Computed values

| formula | method | minimum adsorbate–surface Rh–Al distance [Å] | minimum Rh-Rh bond length between adsorbate and surface [Å] | minimum adsorbate–surface N–Rh distance [Å] | minimum adsorbate–surface N–Al distance [Å] | d(Rh–C) in the adsorbate [Å] | maximum C-N bond length within the adsorbate [Å] |
|---|---|---|---|---|---|---|---|
| Rh(CH3NC(CH3)NCH2) adsorbate on the RhAl(110) slab with a terminating layer of Al and Rh | rev-vdW-DF2 | 2.37 | 2.76 | 2.13 | 1.95 | 2.06 | 1.46 |